Simulation summary

At the LDA level, CuO (space group #216) shows a theoretical band gap of 0.0 eV. According to GGA-PBE, CdPbSeTe (space group #156) has a theoretical band gap of 0.6 eV. According to r²SCAN, CuInSnO₄ (space group #26) has a theoretical band gap of 0.0 eV. At the B3PW91 level, rock-salt SnTe (space group Fm-3m) (+2.4% uniaxial strain along [110]) (remark: doubtful: the run may have ended in a false, metastable or unconverged electronic or spin state) shows a theoretical band gap of 0.0 eV. As measured, unstrained SnTe (NaCl type, Fm-3m) has a band gap of 0.3 eV. According to HSE, SiO₂ (space group #15) has a theoretical band gap of 7.3 eV. Experiment gives SiO2 (amorphous, fused silica) a band gap of 9.0 eV (298 K). At the r2SCAN+D3(BJ) level, ordered MoS₀.₂₅Se₁.₇₅ (space group #156) (ε_biax = +2% in the (0001) plane, all other strains zero) shows a theoretical band gap of 0.4 eV. At the PBE0 level, ScPb₂SbO₆ (space group #139) shows a theoretical band gap of 4.6 eV. At the GGA-PBE level, ordered Hf₀.₈Zr₀.₂C (space group #139) ((001) in-plane biaxial strain of -0.75%) shows a theoretical band gap of 0.0 eV. At the GGA-PBEsol level, ZrMo3N4 (space group P-3m1) (+1.12% shear strain between [1-100] and [0001]) shows a theoretical band gap of 0.0 eV. At the LDA level, ordered Sn₀.₂₅Si₀.₂₅Ge₀.₅ (space group #115) shows a theoretical band gap of 0.0 eV. According to PBE+U, BaPbTi₂O₆ (space group #123) has a theoretical band gap of 2.3 eV. At the HSE06@PBE level, YAlBN₃ (space group #156) shows a theoretical band gap of 2.6 eV. At the HSE06@PBE level, SnGeSi₂O₈ (space group #35) (+3.6% axial strain along [100] at fixed cross-section) shows a theoretical band gap of 3.9 eV. At the PBE+D3(BJ) level, PbIn₄Te₇ (space group #164) (in the unit cell of PbBi₄Te₇) shows a theoretical band gap of 0.0 eV. At the GW (G0W0 from PBE) level, ordered AlSe₀.₅S₀.₅ (space group #187) shows a theoretical band gap of 2.2 eV. At the HSE level, Ba₂SnPbO₆ (space group #225) shows a theoretical band gap of 0.3 eV.